| formula | symmetry | case | theory | result |
|---|---|---|---|---|
| HfSiO4 | I41/amd | N on O's site next to a vacancy of O, charge -1 | r²SCAN | QTAIM charge of a single Hf atom 1.7 Å away from the defect centre 2.58 e; QTAIM charge of a single Hf atom 1.8 Å away from the defect centre 2.59 e; QTAIM charge of a single Si atom 2.5 Å away from the defect centre 1.88 e; average Bader charge of 4 O atoms 2.7 Å from the defect center -1.48 e; QTAIM charge of a single Si atom 2.8 Å away from the defect centre 3.14 e; QTAIM charge of a single O atom 3.0 Å away from the defect centre -1.50 e |
| one hafnium atom on a free-standing graphene sheet with a 21.8° tilt boundary of 5- and 7-membered carbon rings | - | at its landing site | r2SCAN+rVV10 | Bader charge of Hf 1.40 e; nearest-neighbour Hf–C distance 2.28 Å |